Simulation summary

At the r2SCAN + spin-orbit coupling level, Y2Fe2Co15 (space group R-3m) shows an orbital moment per Y atom (M ∥ c) of -0.023 Bohr magnetons, an orbital moment per Fe atom (M ∥ c) of 0.064 Bohr magnetons and a Fe orbital moment for magnetization along the a axis of 0.061 Bohr magnetons.
At the r2SCAN + spin-orbit coupling level, ScTaFeRu (space group P4mm) shows a m_orb(Sc) for M ∥ [110] of -0.004 Bohr magnetons and a m_orb(Ta) for M ∥ [110] of -0.013 Bohr magnetons.
According to r2SCAN + spin-orbit coupling, YMnAl (space group Imma) has an orbital moment per Mn atom (M ∥ c) of 0.005 Bohr magnetons and a Mn orbital magnetic moment (spin quantization axis along b) of 0.003 Bohr magnetons.
According to r2SCAN + spin-orbit coupling, Sc3FeCo8 (space group R3m) has an orbital moment per Fe atom (M ∥ c) of 0.082 Bohr magnetons and a Fe orbital moment for magnetization along the a axis of 0.086 Bohr magnetons.